First-principles data

Within PET-MAD-S 1.6 (machine-learned potential), monoclinic Zn2Hg4Se3Te2S (Cm, No. 8) is found to have a volume of 28.5 Å3/atom.

Within r2SCAN, the hexagonal CuMgAs (11-20) surface (P63mc, No. 186) (8.2 Å film) is found to have a calculated smallest direct gap of 0.264 eV.

Within PET-OMat-S (machine-learned potential), tetragonal Ir8BaP4 (I4/m, No. 87) is found to have a bulk modulus B_0 of 199 GPa.

A neutral O vacancy (site 1 of 3) in La2MnNiO6 (P21/c) (40-atom cell, from the pure elements) was studied in HSE06, where its defect formation enthalpy ΔH_f equals 3.66 eV.

Within HISS, the monoclinic OsScCa2O6 (010) surface (P21/c, No. 14) (5.6 Å film) (remark: not the ground state) is found to have a magnetization M of 0.30 μ_B/atom.

Within PBEsol, a substitutional Mn impurity at the Ti site in cubic Ti2MgO4 (Fd-3m, No. 227) (6.25% Mn) is found to have a total magnetization of the cell of 3.392 μB and a largest atomic spin magnetic moment of 4.015 μB.

Within r2SCAN, a substitutional Ni impurity at the Pt site (site 3 of 3) in tetragonal AuPt5 (P4/mmm, No. 123) (20% Ni) is found to have a cell parameter a of 2.776 Å, a lattice parameter c of 11.63 Å, an average of the 12 shortest interatomic distances from the doping site of 2.653 Å and a volumetric strain based on volume per atom of -4.477 %.

A neutral B vacancy (3-fold site) in orthorhombic W2CaB6 (Immm, No. 71) (27-atom cell, from the pure elements) was studied in HSE06 (remark: doubtful: it includes the strain energy of another functional's geometry), where its defect formation enthalpy ΔH_f equals 2.89 eV.

Ru substituting for Ir in Hf2ZrIrN (Cmcm) (1 in 6) was studied in r2SCAN+SOC, where its density of states within about 0.4 eV of the Fermi energy equals 0.463 states/eV per atom.

The (11-20) surface of GeSi8C (R3m) (3.7 Å film) was studied in optB88-vdW (remark: doubtful: it includes the strain energy of another functional's geometry), where its surface energy σ equals 0.94 J/m².

A neutral B vacancy in a sheet of B2S2O9 (52-atom cell) was studied in HSE06 (remark: doubtful), where its CBM depth below vacuum equals 9.06 eV.

monoclinic ordered PtS1.25Te0.75 (Pm, No. 6) was studied in r2SCAN+rVV10, where its cell parameter a equals 6.448 Å, its cell length b equals 3.739 Å and its lattice parameter c equals 10.49 Å.